Calculated properties

According to r2SCAN, interstitial H in amorphous InGaZnO4 of low density (4.75 g/cm³) (charge -1, as a hydroxyl whose O is bonded to Ga at 1.85 Å, Zn at 1.93 Å, with the next O 1.55 Å from H) (remark: a learned potential made the glass; this method's wavenumbers just missed their lab check) has a harmonic O-H stretch wavenumber of 2757 cm-1, a O-H bond length of 1.014 Å and a Bader charge of H of 0.64 e.
At the r2SCAN level, interstitial H in amorphous In-Ga-Zn oxide (In:Ga:Zn = 1:4:1) (charge -1, as a hydroxyl whose O is bonded to Ga at 1.99 Å, Zn at 2.11 Å, Ga at 2.13 Å, with the next O 2.11 Å from H) (remark: a learned potential made the glass; this method's wavenumbers just missed their lab check) shows a harmonic O-H stretch wavenumber of 3692 cm-1, a O-H bond length of 0.968 Å and a Bader charge of H of 0.59 e.